Within HSE, a neutral vacant Al site (Va$_{\mathrm{Al}}$) (next to 3 As and 1 Sb) in AlAs$_2$Ga$_2$Sb (No. 6) (supercell of 24 atoms) is found to have a computed widest band gap in the vicinity of the Fermi level of 0.718 eV and a computed highest occupied to lowest unoccupied eigenvalue gap of 0.000 eV.
Within LDA, neutral interstitial Te (Te$_{\mathrm{i}}$) in MgMnO$_6$Te (No. 149) (supercell of 27 atoms) (remark: not the ground state) is found to have a total spin moment m$_s$ of the cell of 7 Bohr magnetons and a largest local magnetic moment (spin contribution) of 2.365 Bohr magnetons.
CoGa$_3$HfNi$_3$ (No. 24) was studied in GGA-PBEsol, where its DOS near E$_F$ (about ±0.4 eV) equals 0.643 states/eV per atom and its excess enthalpy over a mechanical mixture of P4/mmm HfCo$_4$Ga$_3$ and P4/mmm HfNi$_4$Ga$_3$ equals 8.639 meV atom⁻¹.
Within MACE-MPA-0 (machine-learned potential), the (11$\bar{2}$0) AsAu$_2$PSr$_2$ surface (No. 187) (11.0 Å thick layer) is found to have a surface energy of 0.8 J m⁻².
Within r2SCAN+rVV10, substitutional Zn on the Mn site (Zn$_{\mathrm{Mn}}$) in Ca$_2$MnO$_6$Sb (No. 11) (1/4 substitution) (remark: not the ground state; doubtful: it includes the strain energy of another functional's geometry) is found to have an energy of substitution of 1.7 eV.
A neutral Cu interstitial in MnAt2 (C2/m) (36-atom cell) was studied in r2SCAN+rVV10 (remark: doubtful), where its total spin moment m$_s$ of the cell equals 0.000 Bohr magnetons and its largest local magnetic moment (spin contribution) equals 4.623 Bohr magnetons.
the (11$\bar{2}$0) BaGaPdSr surface (No. 160) (6.7 Å thick layer) was studied in rev-vdW-DF2, where its electron work function equals 2.9 eV.
Within LDA, Sb substituting for Hg (site 2 of 2) in MgHgZnS3 (P3m1) (1 in 6) (remark: doubtful: the moment doesn't fit the electron count, so bands are partly filled on this k-mesh) is found to have a computed widest band gap in the vicinity of the Fermi level of 0.532 eV and a computed highest occupied to lowest unoccupied eigenvalue gap of 0.000 eV.